Computed values

Crystal	Space group	Functional	Result
Sn3GeTeS3	Pmn21	r2SCAN	calculated Kane energy at the minimum direct band gap 2.01 eV
Ba3In2O6	I4/mmm	r2SCAN	calculated Kane energy at the minimum direct band gap 3.43 eV
cubic perovskite CsSnF3	-	r2SCAN	calculated Kane energy at the minimum direct band gap 6.72 eV
Cs6S3Br7	P2	r2SCAN+rVV10	calculated Kane energy at the minimum direct band gap 0.00 eV
γ′-GaSe	-	r2SCAN+rVV10	calculated Kane energy at the minimum direct band gap 2.72 eV
CsLuCdTe2Se	Cmcm	r2SCAN+rVV10	calculated Kane energy at the minimum direct band gap 0.08 eV; calculated absorption onset relative to the band gap 0.11 eV
In2ZrBr6	Fm-3m	r2SCAN+rVV10	calculated Kane energy at the minimum direct band gap 0.00 eV; calculated absorption onset relative to the band gap 0.32 eV
K4HgAs2	R-3m	r2SCAN	calculated Kane energy at the minimum direct band gap 0.00 eV